DFT results

potassium azide [R-3m, no. 166]; optB88-vdW; m_h* (harmonic average over directions) 2.101 mₑ; elastic stiffness c11 21.98 GPa; elastic stiffness c12 13.66 GPa; elastic stiffness c13 20.94 GPa; elastic stiffness c33 62.30 GPa
perovskite KVF3 [Pm-3m]; r2SCAN+D3(BJ)-ATM (remark: not the ground state); largest atomic spin magnetic moment 2.411 μB
nickel cobalt sulfide [I4_1/amd, no. 141]; DFT-r2SCAN; DOS within ~0.4 eV of E_F 0.543 states/eV per atom
Hf4NbCN4 [R3m, no. 160], neutral Hf vacancy (VHf) (site 4 of 4), periodic cell with 30 atoms; TM; DOS within ~0.4 eV of E_F 0.273 states/eV per atom
indium germanate [Fd-3m, no. 227]; DD-r2SCANH; calculated max. energy gap near E_F 4.109 eV; calculated energy gap between occupied and unoccupied states 4.109 eV [experimental value: In2Ge2O7 (C2/m): band gap = 4.43 eV]
La2Y4Sn3O2 [I4/mmm], (101) surface, 9.1 Å film; DFT-HSE06; ionization potential 2.61 eV
Ba3Ti2PbO9 [P-3m1, no. 164], N at the O position (NO) (next to 2 Ti), substituted fraction x = 1/18; DFT-HSE06 (remark: doubtful: the run may have ended in a false, metastable or unconverged electronic or spin state); calculated max. energy gap near E_F 1.091 eV; calculated energy gap between occupied and unoccupied states 0.000 eV
Mg2Rh5GaB2 [P4/mbm, no. 127], Al at the B position (AlB), substituted fraction x = 1/8; HISS; DOS within ~0.4 eV of E_F 0.207 states/eV per atom